{"compound": "rock-salt lead telluride", "system": "(001) face, 9.7 Å film", "method": "WC", "ionization potential [eV]": 4.5, "measured": "PbTe (Fm-3m): ionisation energy 5 eV (photoemission threshold)"}
{"compound": "wurtzite CdSe", "space_group": "P63mc", "system": "(10-10) surface, 18.6 Å film", "method": "HSE06@PBE", "ionization potential [eV]": 6.2, "measured": "CdSe (wurtzite, P63mc): ionisation energy 6.62 eV (photothreshold)"}
{"compound": "HgZnS2", "space_group": "R3m", "system": "(11-20) face, 5.9 Å film", "method": "HSE06@PBE", "ionization potential [eV]": 6.5}
{"compound": "CaAl2Si2-type BaCd2As2", "space_group": "P-3m1", "system": "(10-11) face, 6.9 Å film", "method": "DFT (PBEsol)", "ionization potential [eV]": 4.2}
{"compound": "GeBiSbTe4", "system": "neutral Te monovacancy (next to 3 Ge) in a sheet, 28-atom cell", "method": "DFT (PBEsol)", "remark": "doubtful", "ionization potential [eV]": 4.6}
{"compound": "WMoTe4", "space_group": "Pmma", "system": "two-dimensional (2D) nanosheet, 3 layers", "method": "revTPSS", "ionization potential [eV]": 4.8}
{"compound": "Sc2Se2Te", "space_group": "R3m", "system": "two-dimensional (2D) nanosheet, 3 layers", "method": "rev-vdW-DF2", "remark": "doubtful", "ionization potential [eV]": 5.6}
{"compound": "InScO3", "space_group": "C2/m", "system": "(100) face, 17.2 Å film", "method": "DFT (LDA)", "ionization potential [eV]": 6.3}
{"compound": "GaAlS3", "space_group": "C2/m", "system": "(100) face, 22.7 Å film", "method": "DFT (PBEsol)", "ionization potential [eV]": 6.1}
{"compound": "chalcopyrite copper gallium diselenide", "system": "(110) face, 6.0 Å film", "method": "HSE06+D3(BJ)", "ionization potential [eV]": 6.0}
{"compound": "magnesium telluride (MgTe)", "system": "slab model of the (001) surface, about 12 Å thick, with S for the outermost Te", "method": "r2SCAN+SOC", "ionization potential [eV]": 4.7}
{"compound": "6H-CdI2", "space_group": "P3m1", "system": "sheet, 2 layers", "method": "r2SCAN+D4", "ionization potential [eV]": 6.6}
{"compound": "magnesium tin nitride (MgSnN2)", "space_group": "R3m", "system": "(11-20) face, 3.4 Å film", "method": "r2SCAN+D3(BJ)", "ionization potential [eV]": 5.6}
{"compound": "MgZnO2", "space_group": "Cm", "system": "(010) face, 6.5 Å film", "method": "HSE06@PBE", "ionization potential [eV]": 7.1}
{"compound": "AgBiPCl", "system": "two-dimensional (2D) nanosheet, under +1% of biaxial strain in its plane", "method": "LAK", "remark": "doubtful", "ionization potential [eV]": 3.9}
{"compound": "InAs", "system": "(110) film, about 9 Å thick", "method": "DFT (PBE)", "ionization potential [eV]": 4.9}